Task: estimate the LAK on r2SCAN geometries result for an H atom (neighbours Zn at 1.68 Å (which has 4 O), Zn at 1.70 Å (4 O); nearest O at 2.40 and 2.42 Å) at interstitial H (charge 0; as H on metal; nearest metals Zn at 1.7 Å, Zn at 1.7 Å, Zn at 2.6 Å, Zn at 2.7 Å and Zn at 3.0 Å) in amorphous InGaZnO4 (cooled at 270 K/ps) (remark: a learned potential made the glass; this form is never the stable one in HSE06).
Answer: Ns↑ − Ns↓ in the atom's PAW sphere 0.133 electrons

Task: estimate the r2SCAN+rVV10 result for polar orthorhombic (Pca21) Hf₀.₅Zr₀.₅O₂ with Sr on 6.25% of the cation sites and compensating vacancies on 3.12% of the O sites ((111) layer biaxially strained by -2%, one Hf₁₅Zr₁₅Sr₂O₆₂ quasirandom cell, no configurational averaging).
Answer: mean Bader charge on Sr atoms 1.60 e, mean Bader charge on Hf atoms 2.72 e, mean Bader charge on Zr atoms 2.67 e and mean Bader charge on O atoms -1.36 e